θ-CuAl2(001) slab with one Ni atom substituted at the Cu site 3.5 Å below its Al-terminated surface by rev-vdW-DF2 => height h of Ni above the top atoms of the bare surface -3.47 angstrom, Ni displacement from the ideal lattice site 0.01 angstrom, shortest d(Ni–Cu) 2.44 angstrom, shortest d(Ni–Al) 2.50 angstrom, q_Bader(Ni) -2.39 e, Δr_max (host atoms) 0.06 angstrom
fcc Rh Σ83(735)[11-2] STGB by PBEsol (remark: not checked against measurements) => work of separation 4.14 J m⁻²
amorphous Si3N4 with 4.3 NH2 and 4.3 NH per nm² versus amorphous SiO2 with 4.1 OH per nm², initial uptake of MoCl5 after the inhibitor acetic acid (100 Pa; a layer with a one-molecule gap in each cell wherever it stays), precursor at 10 Pa by transition-state theory on r²SCAN+rVV10 (no better than guessing on published processes) (remark: this method missed its lab check on sticking probabilities; first steps on ideal surfaces, not a film's selectivity; one patch of a glass that a learned potential made; the slab has a lower form; this approach missed its lab check on selectivity; uptake on Si3N4 is rough) => log10 of the relative uptake rate, Si3N4 vs. SiO2, at 250 °C 6.4
As2Se3 in C2/m, #12, Mo substitutional on As (MoAs), Wyckoff letter i, multiplicity 4, first shell of 6 Se, mean neighbour distance 2.68 Å, atoms exchanged with the pure elements by r²SCAN+rVV10 with HSE06 band edges (remark: not checked against measurements) => formation energy ΔE_f with the Fermi level at the center of the bandgap -0.80 eV, ground-state defect charge for E_F − E_V = E_g/2 0.00 e
individual Co ad-atom on Co(0001) whose topmost layer has one in four atoms replaced by Ta by transition-state theory on RPBE (remark: not checked against measurements; the added element's arrangement is assumed) => surface-diffusion hop rate per path, lowest-barrier direction, 25 °C 4.7 s⁻¹, surface-diffusion hop rate per path, lowest-barrier direction, 100 °C 1100 s⁻¹, surface-diffusion hop rate per path, lowest-barrier direction, 250 °C 610000 s⁻¹, surface-diffusion hop rate per path, lowest-barrier direction, 400 °C 2e+07 s⁻¹
rhombohedral YOF in R-3m, interstitial W, with the pure elements as reservoirs by r²SCAN with HSE06 band edges (remark: a lower state may be missing; not checked against measurements) => formation energy ΔE_f with the Fermi level at the center of the bandgap 5.43 eV, ground-state defect charge for E_F − E_V = E_g/2 2 e
gas-phase electron-impact dissociative ionization PO2Cl + e⁻ → O⁺ + POCl + 2e⁻ by ωB97M-V//ωB97X-D3(BJ) (remark: not checked against measurements) => thermochemical onset at 0 K 18.57 eV
reaction Ru(C2H5)(Cp)* → Ru(C2H5)* + (Cp)* on Ru(10-11) by rev-vdW-DF2 (remark: this method puts whole depositions too far uphill) => ΔE of reaction with adsorbates at infinite separation -0.72 eV
gas-phase dissociative ionization e⁻ + AlMe2Cl → AlMe2⁺ + Cl + 2 e⁻ by ωB97M-V//ωB97X-D3(BJ) (remark: not checked against measurements) => thermochemical onset at 0 K 11.36 eV
the reaction CHC* → C2* + H* on Co/Si-terminated CoSi(100) precovered with 13.7 Si per nm², 1.17 nm² cell by rev-vdW-DF2 (remark: this method missed its lab check on clean surfaces' barriers) => E_TS − E_IS, with the adsorbed reactant as initial state 1.87 eV, TS energy shift, covered minus clean surface, gas-referenced 0.88 eV
dissociation of adsorbed MoO2Cl2 into adsorbed MoO2Cl and Cl on O-covered, Si-terminated tetragonal MoSi2(112) (12.1 O nm⁻²), surface cell area 1.24 nm² by rev-vdW-DF2 (remark: this method missed its lab check on clean surfaces' barriers; the layer has a lower arrangement that the search missed; the saddle has no imaginary mode on a rigid slab; the surface itself rearranges; the layer rearranges into a higher form than its reference, and a lower one may exist; may include a further rebuilding of the surface; DFT didn't follow the whole path) => E_TS relative to the gas-phase reactant 1.15 eV
reaction Ir(acac)(CO)2* → Ir(CH3C(O)CC(CH3)O)(CO)2* + H* on Ir(111), acac: acetylacetonate by harmonic transition-state theory on rev-vdW-DF2 (remark: this method missed its lab check on barriers) => log10(k_f/s⁻¹) at 200 °C 3.0, log10(k_f/s⁻¹) at 300 °C 4.6, log10(k_f/s⁻¹) at 400 °C 5.7, 300 °C reverse rate constant per site at unit coverages, log10(k/s⁻¹) 2.5, log10 of the reaction probability per incident gas molecule at 300 °C 0.0
interstitial La in a-C:H (36 at.% H), in charge state +1, E_F = (E_VBM + E_CBM)/2, averaged over the most favourable site per cell by HSE06 on r²SCAN geometries (remark: not checked against measurements; the glass is a bond-switching model; the glass settled further in some cells) => solution energy relative to a free La atom -3.09 eV
a-InGaZnO4 (low density, 5.24 g/cc), Ga atom (neighbours O at 1.89, 1.92 and 2.02 Å; H at 1.53 Å; nearest metal In at 3.04 Å; 1.53 Å from the defect) at interstitial H (charge -1; as H on metal; nearest metals Ga at 1.5 Å, Ga at 2.8 Å, Zn at 3.0 Å, Ga at 3.1 Å and Zn at 3.7 Å) by r2SCAN (remark: such values missed their lab check; a learned potential made the glass; usually not the lowest form at this charge; the sign means little, as η is near 1) => NQCC C_Q for Ga-71 -46.4 MHz, quadrupolar asymmetry parameter η_Q 0.92
Si4O5N2 layer on the (001) surface of silicon, Si atom (bonded to 4 Si at 2.34 to 2.58 Å; 0.7 Å from the defect's centre; 4.5 Å into the Si from the interface) at a Si vacancy (charge -1; spin moment 1 μB; 5.1 Å into the Si from the interface) in a stack by PBEsol ΔSCF on HSE06 geometries (remark: atoms' shifts narrowly missed their lab check; one small model of the interface; atoms move off their sites; the defect has rebonded away from its first site; includes a move of the unpaired electrons, which photoemission may not show; the frozen core made Si's shifts 12% too large in test molecules) => final-state contribution to the Si 2p core-level shift relative to the same atom without the defect -0.33 eV
In2O3 (amorphous), O atom (bonded to 3 In at 2.03 to 2.13 Å) (the 3rd highest in coupling of 3 such), defect-free quenched configuration #4 by r2SCAN (remark: such values missed their lab check; a learned potential made the glass) => nuclear quadrupole coupling constant C_Q of ¹⁷O 3.66 MHz, quadrupolar asymmetry parameter η_Q 0.31
a-SiO2 slab with 4.1 surface OH per nm², reaction O-H* + ZnEt2 → O-ZnEt* + C2H6 (ZnEt2 = diethylzinc) at a full inhibitor layer of (dimethylamino)trimethylsilane (bound by SiMe3(NMe2) + H* → SiC3H9* + C2H7N; 2.8 per nm²), less one molecule per cell,, 1.45 nm² supercell by optB88-vdW//r²SCAN+rVV10 (remark: not checked against measurements; one patch of a glass that a learned potential made; the slab has a lower form) => saddle-point energy relative to the isolated reactants 0.10 eV, E_a from the adsorbed state 1.00 eV, adsorbed-product state energy with respect to the isolated reactants -1.76 eV, overall energy change of reaction from isolated reactants to isolated products -1.37 eV
amorphous In-Ga oxide (In:Ga = 3:1), In atom (bonded to 5 O and 1 H; to 6 O without the defect; 1.97 Å from the defect) at an O vacancy holding one H (charge -1; as H on metal; the missing O was bonded to 2 In and 2 Ga; nearest metals Ga at 2.0 Å, In at 2.2 Å, In at 2.4 Å, Ga at 2.5 Å and Ga at 3.3 Å) by LAK on r²SCAN geometries (remark: such values missed their lab check, which had only other elements; a learned potential made the glass; it may ionize in a larger cell; metals trap two of the electrons, and in HSE06 such forms are almost never as stable as charge +1; includes a lasting rearrangement of the glass) => C_Q(¹¹⁵In) -157 MHz
fragmentation of a free BiH molecule into Bi⁺ + H⁻ by inelastic electron scattering by B2GP-PLYP-D3(BJ)//ωB97X-D3(BJ) (remark: not checked against measurements; an atom's spin-orbit lowering may be too small) => thermochemical onset at 0 K 8.84 eV
F on O's site in amorphous In-Ga-Zn oxide (In:Ga:Zn = 1:3:6), at an O site originally bonded to Ga at 1.82 Å, Ga at 1.83 Å, Zn at 1.98 Å by HSE06 (remark: a learned potential made the glass; not checked against measurements; one site in one model) => V_O filling energy per ½F2 (charge 0 vacant, +1 occupied, ε_F at the CBM, negative if energy is released) -3.56 eV, V_O filling energy per ½F2 (charge +2 vacant, +1 occupied, ε_F at the CBM, negative if energy is released) -4.96 eV
amorphous Al2O3 with 7.2 OH per nm², MoCl5 adsorbed on a full inhibitor layer of aniline (bound by aniline + OH* → C6H6N* + H2O; 4.5 per nm²), 1.11 nm² cell by transition-state theory on r²SCAN+rVV10 (remark: not checked against measurements; one patch of a glass that a learned potential made; the slab has a lower form; with estimated vibrations) => activation energy of non-dissociative desorption at 400 °C (Arrhenius) 0.50 eV, log10 A (s⁻¹), molecular desorption, 400 °C 16.5, decadic logarithm of the molecular desorption rate constant in s⁻¹ at 250 °C 11.7, decadic logarithm of the molecular desorption rate constant in s⁻¹ at 400 °C 12.8
the gas-phase dissociative ionization e⁻ + Au(CO) → Au⁺ + CO + 2 e⁻ by CCSD(T)//ωB97X-D3(BJ) (remark: not checked against measurements) => thermochemical onset at 0 K 9.70 eV
m-Hf0.5Zr0.5O2 (010) slab in vacuum (P21/c, 6 cation layers), 1 × (2 N replacing 3 O) per 27 Å² on each of the two faces, Hf planes alternating with Zr planes by r²SCAN+rVV10 (remark: the same calculation in HSE06 missed its lab check; the k-mesh can miss a band edge) => ionisation potential from the bulk valence band maximum at the higher-vacuum-level face 8.19 eV, ionisation energy I from bulk E_v at the face with lower E_vac 6.11 eV
KTaO3 (perovskite), P4mm film in (001) orientation, strained -2% along both in-plane directions, a ≤ b in the pseudocubic basis by PBEsol (remark: not checked against measurements) => a-axis lattice constant 3.907 angstrom, b 3.907 angstrom, cell parameter along the c axis 4.060 angstrom, V_f.u. 61.97 Å³, avg. ∠M–X–M (X = anion linking MX₆ octahedra) 174.6 degrees
Ca3Ir4Si4 in I-43m, #217, structure optimized with r2SCAN by r²SCAN+SOC + Boltzmann transport with a constant mean free path (remark: the same calculation in r2SCAN missed its lab check) => low-field ordinary Hall constant at 295 K (positive if hole-like) -1.26 ×10⁻¹⁰ m³/C
CH4 adsorbed on Mo(321) already carrying 5.4 C adatoms per square nanometre, surface cell area 1.11 nm² by r²SCAN+rVV10//rev-vdW-DF2 (remark: the same calculation in rev-vdW-DF2 missed its lab check on clean surfaces; the surface itself rearranges; the layer rearranges into a lower form than its reference; the layer has a lower arrangement that the search missed) => E_ads (negative if bound) -0.54 eV
interstitial H near the a-Al2O3/a-InGa3Zn2O8 interface, depth of 5.7 Å in amorphous Al2O3 from interface 2, 1 O neighbor(s) in charge state +1, 2 Al neighbor(s) in charge state -1 by HSE06 (remark: one site in one model; its depth differs with its charge; this method missed its lab check) => effective correlation energy U_eff at charge state 0 -3.52 eV
Ti-doped t-HfO2 (P42/nmc, 6.25% Ti on cation sites), -1% biaxial strain relative to the polar phase's (001) plane, lowest-energy orientation for this phase, one Hf30Ti2O64 SQS cell by r²SCAN+rVV10 (remark: the tetragonal cell is distorted, and is tetragonal only on average) => mean Z* of Ti 5.26 e, mean Z* of Hf 5.23 e, mean Z* of O -2.62 e
decomposition of adsorbed Al(N(CH3)2)2Cl to adsorbed Al(N(CH3)2)2 and adsorbed Cl on IrAl(110) terminated by both Al and Ir by rev-vdW-DF2 => d_TS(Al-Cl), breaking bond 3.06 angstrom, absolute value of the transition-state imaginary frequency, frozen slab 95 cm-1, total net Bader charge of the adsorbed species in the TS geometry -0.12 e, ZPVE correction to the forward barrier height -0.04 eV
amorphous Ga-Zn oxide (Ga:Zn = 1:5), Zn atom (bonded to 4 O at 1.96 to 2.00 Å), defect-free, quenched sample 2 by LAK on r²SCAN geometries (remark: such values missed their lab check; a learned potential made the glass) => nuclear quadrupole coupling constant C_Q of ⁶⁷Zn -15.9 MHz
monoclinic ZrO2 in P2_1/c, #14, W substitutional on Zr (WZr), total magnetization (μB): 0 for q = +2, 1 for q = +1 by r2SCAN => ΔQ (+2/+1) 1.31 amu^½ Å, largest atom displacement on changing charge state, +2/+1 0.12 angstrom
Sb-doped Si3Ge (P-4m2, 2.08% of Si sites substituted, 7.5×10²⁰ cm⁻³), ordered alloy, periodic array of neutral dopants, site beside 2 Si and 2 Ge, at the undoped r2SCAN lattice, site symmetry mm2, no spin-orbit coupling by HSE06 on r²SCAN geometries (remark: not checked against measurements; another form is close in energy, and other methods may prefer it) => Ω_cell × rms electron–dopant matrix element M_kk′ for k and k′ 0.57 Å⁻¹ apart at 0.21 eV from the band edge 5 eV Å³